1. ordered FeGe0.5Si0.5 (space group No. 4), (100) surface, 9.1 Å thick: DFT-PBE γ_surf 1.55 J m⁻²
2. HfSnO4 (space group No. 65), (100) surface, 6.8 Å thick: DFT-PBEsol γ_surf 0.93 J m⁻²